* NH$_{3}$ adsorbed on the bare (10$\bar{1}$0) facet of Ru, coverage 1.09 per nm², intact: rev-vdW-DF2 (remark: the same calculation in r2SCAN+rVV10 missed its lab check) ΔE$_{ads}$ (negative means binding) -1.28 eV
* gallium arsenide (GaAs), N–O defect pair (N$_\text{As}$–O$_\text{As}$), charge +1, atom: Ga with 1 N at 1.97 Å and 2 As at 2.45 Å, 2.0 Å from the defect: r2SCAN ΔSCF (remark: such values missed their lab check, which had only other elements; one k-point can split like atoms by about 0.3 eV) Ga 2p BE shift vs. pristine crystal 1.06 eV, Ga 2p initial-state CLS vs. defect-free bulk 0.97 eV, final-state contribution to the Ga 2p core-level shift relative to the perfect crystal 0.09 eV
* carbon dangling bond with three silicon back bonds near the interface between SiO$_{2}$ and the polar surfaces of 4H-SiC, 0.8 Å into the 4H-SiC from interface 2, the C face, (000-1), of 4H-SiC against SiO2, total charge +1, reaction: C-H → bare C + H in a nearby bond: HSE06 + transition-state theory with a kT/h prefactor (remark: one path at one site in one model; this method missed its lab check) zero-point-corrected log10 of the reverse reaction rate in s⁻¹ at 125 °C 4.1, zero-point-corrected log10 of the reverse reaction rate in s⁻¹ at 400 °C 7.9
* Si(100)-(2×1), with one Cl on each dimer atom, N atom (bonded to 3 C; one of 2 alike) of intact adsorbed 1,3-dimethylimidazol-2-ylidene, coverage 0.85 per nm²: r2SCAN ΔSCF on r2SCAN+rVV10 geometries (remark: not checked against measurements; a bond of the surface opens) initial-state part of the N 1s shift (relative to N bonded to 3 C in gaseous IMe) 2.89 eV
* [Hg(OH)$_{2}$(H$_{2}$O)](aq), T-shaped, singlet: ωB97M-V/SMD//B3LYP-D4 with 12 explicit outer waters average total charge on the outer waters (IAO analysis) -0.04 e
* amorphous In-Ga-Zn oxide (In:Ga:Zn = 2:1:2), Zn atom (neighbours O at 1.91, 1.99, 1.99 and 2.01 Å; nearest metal Zn at 2.83 Å; 3.65 Å from the defect) at interstitial H (charge +1; as a hydroxyl; nearest metals Zn at 2.5 Å, Zn at 2.5 Å, Zn at 2.5 Å, In at 2.6 Å and In at 2.7 Å): HSE06 on r2SCAN geometries (remark: such values missed their lab check; a learned potential made the glass; the structure isn't a minimum in HSE06) ⁶⁷Zn quadrupole coupling constant (C_Q) 16.5 MHz, quadrupolar asymmetry 0.74
* methyl-terminated OSG (SiCOH) with Me/Si ≈ 0.67 (Si$_{27}$C$_{18}$O$_{45}$H$_{54}$ cell), reaction Si-O + H2 → Si-H + H-O of one molecule with one Si-O bond, at one 1.63 Å bond picked for a low transition state, with the attacked Si bonded to 3 O and 1 C, and the leaving O to 2 Si at an angle of 134° to the bond: r2SCAN on r2SCAN+rVV10 geometries (remark: the same calculation in r2SCAN+rVV10 missed its lab check on reaction energies; the glass is a bond-switching model) reaction energy relative to the gas-phase molecule and the pristine glass (negative = exothermic) 1.30 eV
* wurtzite Al$_{0.75}$Sc$_{0.25}$N with 4.17% Ca and 4.17% Si on the cation sublattice, stress-free, one quasi-random Al32Sc12Si2Ca2N48 cell: r2SCAN+rVV10 mass density ρ 3.355 g/cm^3, effective polar phonon frequency (⊥ c) 609 cm^-1, effective polar phonon frequency along c 502 cm^-1
* cyclopentadienyl on the Ir(211) surface, 1.82 nm² cell: rev-vdW-DF2 (remark: not checked against measurements) average formation energy per adsorbed species at 3.8 per square nanometre, relative to CH$_{4}$ and H$_{2}$ in the gas phase 4.36 eV
* tantalum antimonide (Ta$_{5}$Sb$_{4}$) (I4/m, tetragonal), r2SCAN structure: HSE06 ballistic-limit conductance per cross-sectional area, current crossing the (001) plane 0.335 ×10¹⁵ S/m², ballistic-limit conductance per cross-sectional area, current crossing the (100) plane 0.274 ×10¹⁵ S/m², ballistic-limit conductance per cross-sectional area, current crossing the (110) plane 0.255 ×10¹⁵ S/m², ballistic-limit conductance per cross-sectional area, current crossing the (101) plane 0.328 ×10¹⁵ S/m², ballistic-limit conductance per cross-sectional area, current crossing the (111) plane 0.322 ×10¹⁵ S/m²
* reaction [Ru(C$_{2}$O$_{4}$)(H$_{2}$O)$_{4}$]⁺ + C$_{2}$O$_{4}$²⁻ ⇌ [Ru(C$_{2}$O$_{4}$)$_{2}$(H$_{2}$O)$_{2}$]⁻ + 2 H$_{2}$O in aqueous solution, ligand, in any protonation state: oxalate: ωB97M-V/SMD//B3LYP-D4 with 12 explicit outer waters (remark: this method missed its lab check; the method's mean absolute error on like measurements is 1.8 log units) log K for binding at 25 °C 6.7, Δ$_{r}$G° at 25 °C -38.5 kJ mol⁻¹
* epsilon-InAu$_{3}$, (110) top surface, current along [001], single crystal with fully diffuse surfaces, with the a axis shorter than b: r2SCAN + a Boltzmann size-effect model (remark: not checked against measurements; its bulk resistivity comes from a calculation that missed its lab check) resistivity of a 5 nm wide square wire at 295 K 31.8 μΩ-cm, resistivity of a 10 nm wide square wire at 295 K 22.7 μΩ-cm, resistivity of a 20 nm wide square wire at 295 K 17.6 μΩ-cm
* the second transition state in the aqueous oxidation of the Si-Si bond of SiF-Si across the dimer of a nine-atom cage cut from Si(100) and capped with H (a cluster model of silicon) by peracetic acid, 3 further explicit waters, etchant at 1 mol/L, multistep oxidation; at this point: Si-O forms, Si-Si breaks, O-O breaks and 2 H transfers: B3LYP-D4/C-PCM Si(central)–Si(leaving) bond length 2.481 Å, imaginary frequency magnitude 96 cm^-1
* gaseous InMe2(NiPr2)⁺, doublet, cation of: (diisopropylamido)dimethylindium: ωB97X-D3(BJ) ZPVE 7.266 eV
* Ge (Fd-3m), under a constant hydrostatic pressure of 4 GPa, in shear on (111) along [11-2], other stresses relaxed, stress and strain counted from the hydrostatic state: r2SCAN minimum eigenvalue of the acoustic tensor at 21% shear strain 7.1 GPa
* palladium aluminum iodide (Pd$_{5}$AlI$_{2}$) (I4/mmm, tetragonal), r2SCAN structure: PBEsol (remark: without dispersion, so weakly bound layers or chains may lie too far apart) ballistic-limit conductance per cross-sectional area, current crossing the (001) plane 0.0773 ×10¹⁵ S/m², ballistic-limit conductance per cross-sectional area, current crossing the (100) plane 0.201 ×10¹⁵ S/m², ballistic-limit conductance per cross-sectional area, current crossing the (110) plane 0.243 ×10¹⁵ S/m², ballistic-limit conductance per cross-sectional area, current crossing the (101) plane 0.199 ×10¹⁵ S/m², ballistic-limit conductance per cross-sectional area, current crossing the (111) plane 0.241 ×10¹⁵ S/m²